Computed values

Task: estimate the HSE06 result for BaSrZnMoO6 (F-43m).
Answer: calculated smallest direct gap 3.787 eV

Task: estimate the LDA result for As2In4NP (#160).
Answer: density of states within about 0.2 eV of the Fermi level 0.098 states/eV per atom

Task: estimate the PBEsol result for Al6PAs5 (P3m1).
Answer: mean electron mass 0.41 electron masses

Q: What does HSE06 give for Be2SnSiAs4 (I-4) (-1.6% biaxial strain in the (110) plane)?
A: The calculated smallest direct gap is 1.403 eV, the energy relative to the unstrained cell is 5.875 meV/atom and the mean in-plane stress, positive in tension is -2.931 GPa.

Q: What does HSE06 give for CdPt2SrZn (#119) (remark: doubtful: it includes the strain energy of another functional's geometry)?
A: The energy of formation is -0.66 eV per atom.

Q: What does PET-OMat-S (machine-learned potential) give for C5GeSi4 (#44)?
A: The elastic Debye temperature is 1003 K.

Q: What does HSE06 give for HfIr2 (#65)?
A: The volume is 15.9 Å³ per atom.

Q: What does PBEsol give for AuCs2F6Li (#139) (strained +2.25% in shear between [110] and [001])?
A: The static permittivity is 12.1.

Task: estimate the PET-OMAD-S (machine-learned potential) result for cubic BiLi3.
Answer: volume 18.4 Å³ per atom

Task: estimate the MS1 result for Al2C4Mo3V3 (#156) (in the unit cell of Ta3Mo3Al2C4).
Answer: density of states within about 0.4 eV of the Fermi level 0.697 states/eV per atom

Task: estimate the HSE06 result for CuGePTe (#160).
Answer: density of states within about 0.2 eV of the Fermi level 0.209 states/eV per atom and mean Fermi velocity 4.427 10⁵ m/s

Task: estimate the PBEsol result for AlGaPdRu (#216).
Answer: density of states within about 0.2 eV of the Fermi level 0.379 states/eV per atom, mean Fermi velocity 4.799 10⁵ m/s, shear modulus (Hill average) 72.54 GPa, Young's modulus (Hill average) 194.1 GPa, elastic constant C11 256.6 GPa and elastic constant C12 170.3 GPa

Task: estimate the PET-MAD-S 1.6 (machine-learned potential) result for Ag2GeMgSeTe3 (#8).
Answer: bulk modulus 44 GPa

Task: estimate the r2SCAN result for L12 Co3Ti (+2.4% (110) biaxial strain) (remark: doubtful).
Answer: lowest optical phonon at the zone centre (negative if imaginary) 161.8 cm⁻¹

Task: estimate the PBEsol result for NbW (#227) (in the unit cell of TaNb).
Answer: electron-phonon coupling constant λ 0.330 and electrons' mean free path at 300 K 10.96 nm

Task: estimate the AM05 result for AlIn3Mn2 (#69) (remark: doubtful: it includes the strain energy of another functional's geometry).
Answer: energy of mixing from MnAl2 and MnIn2 in the P4/mmm structure 50.34 meV/atom

Task: estimate the PET-OMat-S (machine-learned potential) result for Na2MnSnSTe3 (Cm).
Answer: volume 32.0 Å³ per atom

Task: estimate the LDA result for Li2O4PbRb2 (#12).
Answer: hole mass (harmonic mean over directions) 2.044 m_e

Task: estimate the r2SCAN result for AuLiP2 (#12).
Answer: hole mass (harmonic mean over directions) 0.292 m_e

Task: estimate the r2SCAN result for Ca2La2Zn (#63).
Answer: density of states within about 0.4 eV of the Fermi level 1.069 states/eV per atom, highest zone-centre vibration of the computed cell 170.3 cm⁻¹ and energy of mixing from Ca4Zn and La4Zn in the I4/mmm structure 45.10 meV/atom

Task: estimate the PET-OMAD-S (machine-learned potential) result for BaLaRu2Ge2 (P4mm).
Answer: volume 23.1 Å³ per atom

Q: What does LDA give for GaAl3PN3 (Pm)?
A: The energy of formation is -1.03 eV per atom.

Task: estimate the r2SCAN result for O2SSeTe2 (#6) (remark: doubtful: it includes the strain energy of another functional's geometry).
Answer: energy of mixing from TeOSe and TeOS in the P21/m structure 2.641 meV/atom

Q: What does SevenNet-l3i5 (machine-learned potential) give for Hf2RuV (#123) (remark: not the ground state)?
A: The bulk modulus is 165 GPa.